DFT results

Crystal	Space group	Case	Functional	Remark	Result
Ti(OH)<sub>3</sub>-OSi(OH)<sub>3</sub> + HF<sub>2</sub>⁻ reaction in water (Ti–O bond breaking, Ti silicate cluster model)	-	3 extra explicit H2O, [etchant] = 1 M, incoming ligand coordinates to the metal first	PBE0-D3(BJ)/SMD//B3LYP-D4	this method missed its lab check; the change with temperature is unreliable; the metal has fewer neighbors than in many solids, so may react far more easily than its film; the metal may hold too few waters; ωB97M-V's barriers on metals are below measured ones; forms with a further bridge, which can be much lower, were left out	log10 of the reaction rate per bond in 1/s from the Eyring equation at 80 °C with 1 M etchant 6.0
orthorhombic TiSi<sub>2</sub> (titanium disilicide)	Fddd, no. 70	Pd on Ti's site at the stacking fault on (001), shift vector 1/4[110], axes chosen so that b is shortest, a intermediate and c longest	PBEsol on r2SCAN geometries	not checked against measurements	ΔE<sub>seg</sub> (site adjacent to the fault plane, nearest position, negative = segregation favored) -0.232 eV
InGaZnO<sub>4</sub> in the amorphous phase	-	Zn atom (bonded to 6 O; to 5 O without the defect; 3.98 Å from the defect) at interstitial H (charge -1; as H on metal; nearest metals Zn at 1.7 Å, Zn at 1.8 Å, In at 2.2 Å, Zn at 2.5 Å and In at 3.2 Å)	HSE06 on r2SCAN geometries	such values missed their lab check; a learned potential made the glass; usually not the lowest form at this charge	⁶⁷Zn NMR quadrupolar coupling parameter C_Q 9.6 MHz
diamond cubic Si	Fd-3m	vacancy of Si, charge -1, spin 1/2, about C2v symmetry, nucleus: Si with 4 Si at 2.36 to 2.38 Å, 4.05 Å from the atom with the most spin, mean of 2 alike	HSE06 hybrid DFT	not the lowest state that a search found; the ground state is unsure	Voronoi spin population of the atom 0.032 electrons; l = 0 projected spin population in the atom's PAW sphere 0.003 electrons; integrated p spin density inside the atomic PAW sphere 0.011 electrons; integrated d spin density inside the atomic PAW sphere 0.001 electrons